Ga$_3$AlSeTe$_5$ (010) surface [Cm], slab thickness = 6.2 Å; HISS; theoretical smallest direct gap: 2.208 eV
TaFeGe (tantalum iron germanide) [P6$_3$mc], (11$\bar{2}$0) surface, slab thickness = 4.1 Å; PBEsol; density of states within about 0.2 eV of the Fermi level: 0.848 states/eV per atom; spin polarisation near the Fermi level: -26.78 %; largest spin moment on one atom: 0.968 μB
calcium iodide (CaI$_2$) [R$\bar{3}$m], neutral Ca self-interstitial ($\mathrm{Ca_{i}}$), 36-atom simulation cell; r2SCAN0; theoretical widest gap near the Fermi level: 4.548 eV; net spin moment of the cell: 2 μB; largest spin moment on one atom: 0.211 μB [observed: undoped CaI2 (P-3m1): band gap = 6.0 eV]
SrMnSb2 [P4/nmm], (101) surface, 8.1 Å film; HSEsol (remark: not the ground state); theoretical band gap: 0.00 eV
Pt$_5$Cu$_3$ intermetallic [R$\bar{3}$m]; optB88-vdW; formation energy: -0.15 eV per atom
HgZnTe2 [P3m1], Sb substituting for Te (next to 4 Hg), 1 in 16; LDA; substitution energy: 0.73 eV
MgCd3Ga5 [Fmm2]; WC; theoretical band gap: 0.00 eV
Cd2Hg4S3Se3 [Cm]; r2SCAN; volume: 27.6 Å³ per atom
RhPdCuAl intermetallic [F$\bar{4}$3m], neutral Cu on the Al site (CuAl), 32-atom simulation cell; PBEsol; density of states within about 0.4 eV of the Fermi level: 0.552 states/eV per atom
Bi4Te3S3 [Pmn21]; rev-vdW-DF2; energy of mixing from Bi2S3 and Bi2Te3 in the Pnma structure: 53.11 meV/atom
Ba$_6$Ni$_5$O$_{15}$ (barium nickel oxide) [R32]; LDA+U; largest spin moment on one atom: 1.574 μB
CaFe$_2$Ni$_3$ intermetallic [P6/mmm], Hf replacing Ca (HfCa), 1 of 6 replaced; r2SCAN; density of states within about 0.4 eV of the Fermi level: 0.558 states/eV per atom; spin polarisation near the Fermi level: -46.86 %; largest spin moment on one atom: 3.024 μB